Computed values

compound; space group; system; method; remark; result; experimental value
hexagonal chromium disilicide; -; (0001) surface plane, slab thickness = 8.4 Å; optB86b-vdW; -; E_vac − E_F 4.4 eV; CrSi2 (P6222): work function 3.7 eV
NiSi2; Fm-3m; (111) surface, 9.4 Å film; LDA (VWN); doubtful: it includes the strain energy of another functional's geometry; specific surface energy 1.3 J m-2; -
theta-aluminum(III) oxide; #12; (1 0 0) surface plane, slab thickness = 5.7 Å; DFT (LDA); -; "nearest-neighbor distance averaged over all atoms 1.777 Å; film thickness measured between the outermost atomic centers 3.869 Å; shortest interatomic distance d_min 1.759 Å"; -
Pb3SnGe2P6; #157; -; PBE+D3; doubtful: it includes the strain energy of another functional's geometry; formation enthalpy 0.1 eV/atom; -
pyrite-type copper diselenide; -; (0 0 1) surface plane, slab thickness = 6.0 Å; DFT (LDA); -; specific surface energy 0.4 J m-2; -
ZnHfO3; #161; -; DFT-PBEsol; -; "hole eff. mass (directional harmonic avg.) 2.685 m0; G_VRH 79.30 GPa; Hill-averaged Young's modulus 208.7 GPa; elastic stiffness coefficient c11 314.9 GPa; elastic stiffness coefficient c12 154.6 GPa; elastic stiffness coefficient c13 129.3 GPa"; -
BiSb3Se3Te3; #8; -; HSE06@PBE; -; theoretical minimum direct energy gap 0.310 eV; -
2H-niobium(IV) selenide; #194; -; rev-vdW-DF2; -; formation enthalpy -0.9 eV/atom; -
luzonite-type InGa3P4; -; -; DFT-PBE; -; mean atomic volume 22 A^3/atom; -
rutile-type silicon(IV) oxide; -; (1 0 0) surface plane, slab thickness = 18.9 Å; DFT-PBEsol; -; specific surface energy 1.3 J m-2; SiO2 (amorphous): mean surface energy 0.259 J/m² (296 K, surface in air, HF solution calorimetry)
wurtzite magnesium monoxide; #186; Al incorporated on the Mg sublattice (Al_Mg), 1/18 substitution; DFT-PBEsol; -; "cell length a 3.290 Å; lattice parameter c 5.076 Å; ⟨d_NN⟩ (dopant site, 4-fold coordination) 1.812 Å; ΔV_atom/V_atom 0.562 %"; -
stannic sulfide; #122; (1 1 0) surface plane, slab thickness = 9.7 Å; HSE06@PBE; -; theoretical VBM–CBM gap 2.7 eV; bulk SnS2 (hexagonal, P-3m1): band gap 2.3 eV
Mo3Ir; Pm-3n; Pt substituting for Ir, 25% Pt; DFT (LDA); -; DOS within ~0.4 eV of E_F 1.085 states/eV per atom; -
PtSn4; #68; -; DFT-PBEsol; -; DOS within ~0.2 eV of E_F 0.290 states/eV per atom; -
Ta2WPtSi4; Pm; -; AM05; doubtful: it includes the strain energy of another functional's geometry; formation enthalpy -0.3 eV/atom; -
RuNi2Si6; #164; (10-10) surface plane, slab thickness = 13.3 Å; DFT-PBEsol; -; theoretical VBM–CBM gap 0.0 eV; -